First-principles data

Compound	Symmetry	System	Theory	r<sub>min</sub>(O–Al), charge state q = 0 [Å]	r<sub>min</sub>(O–Al), charge state q = -2 [Å]
CuAu-ordered GaAlAs<sub>2</sub>	P-4m2	interstitial oxygen atom, alloy with an ordered atomic arrangement	DD-RSH-CAM	1.69	1.80